Computed values

formula; case; theory; remark; E_form(Sb_Al) with respect to SbH3(g) − 3/2 H2(g) and solid Al [eV]; segregation energy E_seg with respect to the same type of site at a depth of 5.5 Å (negative if this site is favoured) [eV]
substitutional Sb at a top-layer Al site of the Al-terminated γ-TiAl(110) surface; indexed on the four-atom unit cell; r2SCAN+rVV10 on rescaled rev-vdW-DF2 geometries; "the same calculation in rev-vdW-DF2 missed its lab check on pure metals; the slab may have a lower magnetic state"; -2.39; -1.21